Calculated properties

[r²SCAN] LaAsP (P21/c), Ge substituting for As, 25% Ge: a = 4.129 angstrom, b-axis lattice constant = 6.775 angstrom, unit-cell parameter c = 10.79 angstrom, average distance from the dopant site to its 2 nearest neighbors = 2.495 angstrom, volumetric strain based on volume per atom = -0.776 %
[GGA-PBEsol] Ca2Pd3Sn2 (R3m): a = 4.689 angstrom, unit-cell parameter c = 22.89 angstrom
[GGA-PBEsol] MgPbSSe (P-6m2), Al substituting for Mg, under +1.6% of biaxial strain in the (0001) plane (on the ordered crystal's own axes), 12.5% Al: a = 3.982 angstrom, unit-cell parameter c = 13.75 angstrom, average distance from the dopant site to its 7 nearest neighbors = 2.671 angstrom, volumetric strain based on volume per atom = 0.400 %
[r²SCAN] BaPd4BiP2 (P4/mmm), Bi-site Pb, 1 in 4: a = 4.162 angstrom, unit-cell parameter c = 9.868 angstrom, average distance from the dopant site to its 8 nearest neighbors = 2.862 angstrom, volumetric strain based on volume per atom = -0.280 %
[HSE] wolframite-type GaTaO4 (P2/c), Se substituting for O (next to 1 Ga and 2 Ta), 1 in 16: a = 4.729 angstrom, b-axis lattice constant = 5.703 angstrom, unit-cell parameter c = 5.033 angstrom, average distance from the dopant site to its 3 nearest neighbors = 2.397 angstrom, volumetric strain based on volume per atom = 6.553 %
[r²SCAN] La2PdZnAs2O2 (P-4m2), As-site Sn, 1 in 8: a = 4.122 angstrom, unit-cell parameter c = 9.009 angstrom, average distance from the dopant site to its 4 nearest neighbors = 2.660 angstrom, volumetric strain based on volume per atom = 1.726 %
[r²SCAN] YRh4Ga6 (P-6m2), Rh-site Cu (9-fold site), 1 in 12: a = 7.346 angstrom, unit-cell parameter c = 3.780 angstrom, average distance from the dopant site to its 9 nearest neighbors = 2.584 angstrom, volumetric strain based on volume per atom = -0.365 %
[r²SCAN] RbKMg2H6 (P4/mmm), K-site Na, 1 in 4: a = 4.028 angstrom, unit-cell parameter c = 8.056 angstrom, average distance from the dopant site to its 12 nearest neighbors = 2.793 angstrom, volumetric strain based on volume per atom = -1.321 %